Calculated properties

formula  symmetry  method  theoretical maximum solar cell efficiency for a film 100 nm thick [%]
Ge2TeSe  R3m  r2SCAN with independent particles and HSE06's gap  22.7
NaLiAs2  P21/c  r2SCAN with independent particles and HSE06's gap  17.7
AuNa2As  Cmcm  r2SCAN with independent particles and HSE06's gap  20.1